DFT results

With r²SCAN ΔSCF on r²SCAN+rVV10 geometries, we obtain for an F atom (in C4F5; bonded to C; F-C 1.36 Å) of reacted hexafluorobutadiene (split into C4F5 (on Si) and F (on Si)) on Si(100)-(2×1) with one OH and one H coadsorbed on each dimer in a non-alternating arrangement along the row (coverage 0.85 per nm²) (remark: not checked against measurements; other products may be lower) a shift in fluorine 1s binding energy from that of fluorine bonded to carbon at a distance of 1.35 Å in C<sub>4</sub>F<sub>6</sub> vapour of -1.96 eV, an initial-state part of the F 1s shift (relative to F bonded to C in gaseous C4F6, 1.35 Å from its heavy neighbour) of -0.31 eV and a final-state (screening) part of the F 1s shift (relative to F bonded to C in gaseous C4F6, 1.35 Å from its heavy neighbour) of -1.65 eV. With PBEsol ΔSCF on r²SCAN+rVV10 geometries, we obtain for a C atom (in C3H9Si; bonded to 3 H and Si; C-Si 1.88 Å) of the adsorbed product of the step SiMe3(NMe2) → SiMe3* + NMe2* on clean In<sub>2</sub>O<sub>3</sub>(111) (bixbyite, space group Ia-3) (coverage 0.56 per nm²) (remark: not checked against measurements; the product may have lower forms) a C 1s core-electron binding energy (CEBE) relative to that of C with 3 H and one Si as bonded neighbours in the free Me3SiNMe2 molecule of -0.23 eV. With rev-vdW-DF2, we obtain for HI* → H* + I* on Al/Sc-terminated Al<sub>3</sub>Sc(111) (remark: this method missed its lab check; the saddle is mainly another motion than the bond's breaking) an intrinsic activation energy of the surface step, from the adsorbed reactant of 0.11 eV and a transition-state energy relative to the gas-phase reactant of -0.43 eV. With r²SCAN on r²SCAN+rVV10 geometries, we obtain for a C atom (bonded to 3 H and C) of intact adsorbed acetic acid on clean Ge(100)-p(2×2) surface with asymmetric dimers (coverage 0.78 per nm²) a C Bader charge (ground state) of 0.07 e. Calculations on chlorine incorporated in place of oxygen in an amorphous oxide of In, Ga and Zn in the atomic ratio 10:1:1 (Fermi level at the conduction band minimum, against ½Cl2 and ½O2) with HISS (remark: a learned potential made the glass; not checked against measurements; the sites that gave a value needn't be typical; some sites trap no further electrons; some of its traps are shallow in r2SCAN, and may ionise in a larger cell) yield a σ(E<sub>f</sub>) over sites, q = -1 of 0.49 eV. With transition-state theory on r²SCAN+rVV10, we obtain for the reaction O-H* + TiI4 → O-TiI3* + HI on amorphous SiO<sub>2</sub> with 4.1 OH/nm² (1.45 nm² cell, gas at 10 Pa) (remark: not checked against measurements; one patch of a glass that a learned potential made; the slab has a lower form) an E<sub>a</sub> for desorption of the gaseous product (Arrhenius, 250 °C) of 0.15 eV, a log10(ν<sub>des</sub> / s⁻¹) of the gaseous product at 250 °C of 14.3 and a log10[k<sub>des</sub>(product) (s⁻¹)] at 250 °C of 12.8. Calculations on dissociative ionization of gaseous BOI into BO + I⁺ + 2 e⁻ by electron impact with PBE0-D3(BJ)//ωB97X-D3(BJ) (remark: not checked against measurements) yield a thermochemical threshold E<sub>th</sub>(0 K) of 14.02 eV. Calculations on the reactant complex of the gas-phase reaction HfCp2Cl2 + SiH(OSiH3)3 → Hf(Si(OSiH3)3)CpCl2 + CpH (singlet; second reactant: a molecular model of a hydride; surface modeled: silica) with r²SCAN-D4//ωB97X-D3(BJ) (remark: not checked against measurements) yield a relative enthalpy ΔH at 298 K (isolated reactants taken as zero) of -22.9 kJ mol⁻¹. Calculations on Hf-substituted rutile TiO<sub>2</sub> (4 Hf_Ti per 8-f.u. cell) (one quasi-random cell, stress-free, space group Cm, the ideal rutile cell's axes a ≤ b) with PBEsol on r²SCAN+rVV10 geometries (remark: not checked against measurements) yield a site-averaged aa component of the O Born effective charge tensor of -2.82 e, a ⟨Z*<sub>bb</sub>⟩ of O of -2.82 e and a mean cc component of the Born effective charge tensor of O of -3.39 e. Calculations on Mo on Rh's site in Rh (space group Fm-3m) with r2SCAN (remark: not checked against measurements) yield an impurity formation energy of Mo with μ_Mo = E<sub>bulk</sub>(Mo) of -1.02 eV. With r2SCAN, we obtain for polar orthorhombic (Pca21) Hf0.25Zr0.75O2 with Ba on 6.25% of the cation sites and compensating vacancies on 3.12% of the O sites (stress-free, one quasi-random Zr23Hf7Ba2O62 cell, single domain, axis 1 the long one and 3 along the polarization as counted from fluorite) (remark: not checked against measurements) a stiffness coefficient C44 of 81 GPa, a stiffness coefficient C55 of 70 GPa and a stiffness coefficient C66 of 95 GPa. With HSE06 on r²SCAN geometries, we obtain for heavily molybdenum-doped ZnO (P63mc, 6.25% of the zinc replaced, 2.6×10²¹ dopant atoms/cm³) (periodic array of neutral dopants, at the undoped r2SCAN lattice, no spin-orbit coupling) (remark: not checked against measurements; its carriers are neither clearly free nor bound) a mean energy of the third-lowest majority-spin Mo d level in the conduction band (above the valence band edge) of 5.16 eV, a bottom of the third-lowest majority-spin Mo d level in the conduction band (above the valence band edge) of 4.66 eV, a top of the third-lowest majority-spin Mo d level in the conduction band (above the valence band edge) of 5.27 eV, a filling of the third-lowest majority-spin Mo d level in the conduction band of 0.0 % and a share on Mo of the third-lowest majority-spin Mo d level in the conduction band of 56 %.